ωB97M-V/SMD//B3LYP-D4 run on second intermediate in the aqueous oxidation of the Si-As bond of SiH2(OH)-AsH2 (a cluster model of arsenic-doped silicon) by H2O2 with F⁻, 3 further explicit waters, etchant at 1 mol/L, its parts already together, multistep oxidation; at this point: with the bond broken and a new group on the center finished: Si-As Wiberg bond order (bond to the leaving group) = 0.07, intrinsic atomic orbital charge on the central Si = 1.42 e, intrinsic atomic orbital charge on the leaving As = -0.66 e, Si-F Wiberg bond order (new bond) = 0.59